Computed values

| Formula | Symmetry | Method | Result |
|---|---|---|---|
| Y2MoO6 | C2/c | r2SCAN meta-GGA | root-mean-square displacement of oxygen atoms along a at 298 K 0.086 Å; r.m.s. amplitude of vibration of oxygen parallel to the b axis at 298 K 0.087 Å; root-mean-square displacement of oxygen along the c axis at 298 K 0.087 Å |
| wurtz-stannite Cu₂CdSiSe₄ | - | r2SCAN meta-GGA | root-mean-square displacement of copper atoms along a at 298 K 0.134 Å; r.m.s. amplitude of vibration of copper parallel to the b axis at 298 K 0.141 Å; root-mean-square displacement of copper along the c axis at 298 K 0.129 Å; root-mean-square displacement of cadmium atoms along a at 298 K 0.133 Å; r.m.s. amplitude of vibration of cadmium parallel to the b axis at 298 K 0.136 Å; root-mean-square displacement of cadmium along the c axis at 298 K 0.125 Å |
| Rb₂PdP₂ | No. 63 | r²SCAN+rVV10 | root-mean-square displacement of phosphorus atoms along a at 298 K 0.131 Å; r.m.s. amplitude of vibration of phosphorus parallel to the b axis at 298 K 0.139 Å; root-mean-square displacement of phosphorus along the c axis at 298 K 0.126 Å |
| HfZr₂S₆ | No. 12 | r²SCAN+rVV10 | root-mean-square displacement of sulfur atoms along a at 298 K 0.094 Å; r.m.s. amplitude of vibration of sulfur parallel to the b axis at 298 K 0.083 Å; root-mean-square displacement of sulfur along the c axis at 298 K 0.091 Å |
| Cu3MgFe2O8 | R-3m | r²SCAN+U | root-mean-square displacement of copper along the c axis at 298 K 0.066 Å; rms vibrational amplitude of copper in a direction perpendicular to c at 298 K 0.065 Å; root-mean-square displacement of magnesium along the c axis at 298 K 0.066 Å; rms vibrational amplitude of magnesium in a direction perpendicular to c at 298 K 0.075 Å; root-mean-square displacement of iron along the c axis at 298 K 0.067 Å; rms vibrational amplitude of iron in a direction perpendicular to c at 298 K 0.068 Å |
| ZnAl₂SiO₆ | No. 15 | r2SCAN meta-GGA | root-mean-square displacement of zinc atoms along a at 298 K 0.072 Å; r.m.s. amplitude of vibration of zinc parallel to the b axis at 298 K 0.117 Å; root-mean-square displacement of zinc along the c axis at 298 K 0.097 Å; root-mean-square displacement of aluminum atoms along a at 298 K 0.069 Å; r.m.s. amplitude of vibration of aluminum parallel to the b axis at 298 K 0.083 Å; root-mean-square displacement of aluminum along the c axis at 298 K 0.076 Å |
| Lu | P63/mmc | r2SCAN meta-GGA | root-mean-square displacement of lutetium along the c axis at 298 K 0.091 Å; rms vibrational amplitude of lutetium in a direction perpendicular to c at 298 K 0.088 Å |
| CdGe₂O₅ | No. 2 | r2SCAN meta-GGA | root-mean-square displacement of oxygen atoms along a at 298 K 0.078 Å; r.m.s. amplitude of vibration of oxygen parallel to the b axis at 298 K 0.081 Å; root-mean-square displacement of oxygen along the c axis at 298 K 0.082 Å |
| Cu₈O₇ | No. 8 | r2SCAN meta-GGA | root-mean-square displacement of copper atoms along a at 298 K 0.094 Å; r.m.s. amplitude of vibration of copper parallel to the b axis at 298 K 0.103 Å; root-mean-square displacement of copper along the c axis at 298 K 0.097 Å; root-mean-square displacement of oxygen atoms along a at 298 K 0.091 Å; r.m.s. amplitude of vibration of oxygen parallel to the b axis at 298 K 0.107 Å; root-mean-square displacement of oxygen along the c axis at 298 K 0.096 Å |
| LaRuGe₃ | No. 107 | r2SCAN meta-GGA | root-mean-square displacement of lanthanum along the c axis at 298 K 0.084 Å; rms vibrational amplitude of lanthanum in a direction perpendicular to c at 298 K 0.082 Å; root-mean-square displacement of ruthenium along the c axis at 298 K 0.067 Å; rms vibrational amplitude of ruthenium in a direction perpendicular to c at 298 K 0.067 Å; root-mean-square displacement of germanium along the c axis at 298 K 0.082 Å; rms vibrational amplitude of germanium in a direction perpendicular to c at 298 K 0.091 Å |
| BaSrMn₂O₆ | No. 194 | r²SCAN+U | root-mean-square displacement of barium along the c axis at 298 K 0.098 Å; rms vibrational amplitude of barium in a direction perpendicular to c at 298 K 0.067 Å; root-mean-square displacement of strontium along the c axis at 298 K 0.080 Å; rms vibrational amplitude of strontium in a direction perpendicular to c at 298 K 0.088 Å; root-mean-square displacement of manganese along the c axis at 298 K 0.052 Å; rms vibrational amplitude of manganese in a direction perpendicular to c at 298 K 0.057 Å |
| CaSF | Cmce | r2SCAN meta-GGA | root-mean-square displacement of calcium atoms along a at 298 K 0.093 Å; r.m.s. amplitude of vibration of calcium parallel to the b axis at 298 K 0.090 Å; root-mean-square displacement of calcium along the c axis at 298 K 0.090 Å; root-mean-square displacement of sulfur atoms along a at 298 K 0.101 Å; r.m.s. amplitude of vibration of sulfur parallel to the b axis at 298 K 0.093 Å; root-mean-square displacement of sulfur along the c axis at 298 K 0.094 Å |
| AgMn₂InSe₄ | No. 121 | r²SCAN+rVV10 | root-mean-square displacement of silver along the c axis at 298 K 0.192 Å; rms vibrational amplitude of silver in a direction perpendicular to c at 298 K 0.187 Å; root-mean-square displacement of manganese along the c axis at 298 K 0.140 Å; rms vibrational amplitude of manganese in a direction perpendicular to c at 298 K 0.140 Å; root-mean-square displacement of indium along the c axis at 298 K 0.127 Å; rms vibrational amplitude of indium in a direction perpendicular to c at 298 K 0.134 Å |
| ZnAs2O4 | P21/c | r²SCAN+rVV10 | root-mean-square displacement of oxygen atoms along a at 298 K 0.117 Å; r.m.s. amplitude of vibration of oxygen parallel to the b axis at 298 K 0.119 Å; root-mean-square displacement of oxygen along the c axis at 298 K 0.129 Å |
| wadeite-type Rb₂TiSi₃O₉ | - | r2SCAN meta-GGA | root-mean-square displacement of rubidium along the c axis at 298 K 0.115 Å; rms vibrational amplitude of rubidium in a direction perpendicular to c at 298 K 0.120 Å; root-mean-square displacement of titanium along the c axis at 298 K 0.061 Å; rms vibrational amplitude of titanium in a direction perpendicular to c at 298 K 0.070 Å; root-mean-square displacement of silicon along the c axis at 298 K 0.069 Å; rms vibrational amplitude of silicon in a direction perpendicular to c at 298 K 0.065 Å |
| SrCo₃(PO₄)₃ | No. 74 | r²SCAN+U | root-mean-square displacement of phosphorus atoms along a at 298 K 0.066 Å; r.m.s. amplitude of vibration of phosphorus parallel to the b axis at 298 K 0.063 Å; root-mean-square displacement of phosphorus along the c axis at 298 K 0.063 Å; root-mean-square displacement of oxygen atoms along a at 298 K 0.086 Å; r.m.s. amplitude of vibration of oxygen parallel to the b axis at 298 K 0.081 Å; root-mean-square displacement of oxygen along the c axis at 298 K 0.082 Å |
| Ba₂Ca₂Sb₂O | No. 139 | r²SCAN+rVV10 | root-mean-square displacement of oxygen along the c axis at 298 K 0.122 Å; rms vibrational amplitude of oxygen in a direction perpendicular to c at 298 K 0.094 Å |
| α-SnF2 | C2/c | r2SCAN meta-GGA | root-mean-square displacement of tin atoms along a at 298 K 0.145 Å; r.m.s. amplitude of vibration of tin parallel to the b axis at 298 K 0.144 Å; root-mean-square displacement of tin along the c axis at 298 K 0.161 Å; root-mean-square displacement of fluorine atoms along a at 298 K 0.177 Å; r.m.s. amplitude of vibration of fluorine parallel to the b axis at 298 K 0.206 Å; root-mean-square displacement of fluorine along the c axis at 298 K 0.194 Å |
| Cs₂SnGe₃O₉ | No. 176 | r2SCAN meta-GGA | root-mean-square displacement of cesium along the c axis at 298 K 0.118 Å; rms vibrational amplitude of cesium in a direction perpendicular to c at 298 K 0.117 Å; root-mean-square displacement of tin along the c axis at 298 K 0.062 Å; rms vibrational amplitude of tin in a direction perpendicular to c at 298 K 0.073 Å; root-mean-square displacement of germanium along the c axis at 298 K 0.076 Å; rms vibrational amplitude of germanium in a direction perpendicular to c at 298 K 0.072 Å |
| ScPtSi | No. 62 | r2SCAN meta-GGA | root-mean-square displacement of scandium atoms along a at 298 K 0.074 Å; r.m.s. amplitude of vibration of scandium parallel to the b axis at 298 K 0.078 Å; root-mean-square displacement of scandium along the c axis at 298 K 0.073 Å; root-mean-square displacement of platinum atoms along a at 298 K 0.077 Å; r.m.s. amplitude of vibration of platinum parallel to the b axis at 298 K 0.066 Å; root-mean-square displacement of platinum along the c axis at 298 K 0.065 Å |
| Y₂ZnMnO₆ | No. 14 | r²SCAN+U | root-mean-square displacement of manganese atoms along a at 298 K 0.055 Å; r.m.s. amplitude of vibration of manganese parallel to the b axis at 298 K 0.055 Å; root-mean-square displacement of manganese along the c axis at 298 K 0.055 Å; root-mean-square displacement of oxygen atoms along a at 298 K 0.075 Å; r.m.s. amplitude of vibration of oxygen parallel to the b axis at 298 K 0.073 Å; root-mean-square displacement of oxygen along the c axis at 298 K 0.076 Å |
| Ba₂Cd₂O₂TeSe | No. 156 | r²SCAN+rVV10 | root-mean-square displacement of tellurium along the c axis at 298 K 0.120 Å; rms vibrational amplitude of tellurium in a direction perpendicular to c at 298 K 0.115 Å; root-mean-square displacement of selenium along the c axis at 298 K 0.118 Å; rms vibrational amplitude of selenium in a direction perpendicular to c at 298 K 0.105 Å |
| NaC₆O₂Br₄ | No. 14 | r²SCAN+rVV10 | root-mean-square displacement of sodium atoms along a at 298 K 0.128 Å; r.m.s. amplitude of vibration of sodium parallel to the b axis at 298 K 0.142 Å; root-mean-square displacement of sodium along the c axis at 298 K 0.231 Å; root-mean-square displacement of carbon atoms along a at 298 K 0.111 Å; r.m.s. amplitude of vibration of carbon parallel to the b axis at 298 K 0.142 Å; root-mean-square displacement of carbon along the c axis at 298 K 0.131 Å |
| SrWF₅ | No. 15 | r²SCAN+U | root-mean-square displacement of fluorine atoms along a at 298 K 0.167 Å; r.m.s. amplitude of vibration of fluorine parallel to the b axis at 298 K 0.172 Å; root-mean-square displacement of fluorine along the c axis at 298 K 0.182 Å |